Simulation summary

We ran r2SCAN on r2SCAN+rVV10 geometries on a surface Si atom (bonded to O and 3 Si; 1.7 Å below the surface's top heavy atom; one of 9 alike) of Si(111), with one OH on each top Si atom (remark: an idealized termination) and found that its ground-state QTAIM charge of Si is 0.81 e and its QTAIM charge of Si in the presence of the core hole, including the hole's charge is -0.33 e. When the (V_Si–Hᵢ) defect complex in α-quartz silica (charge -1, atom: Si with 4 O at 1.56 to 1.66 Å, 2.8 Å from the defect) is calculated with r2SCAN, the Si Bader charge q (ground state) is 3.20 e and the change in Si Bader charge relative to the perfect crystal is -0.03 e.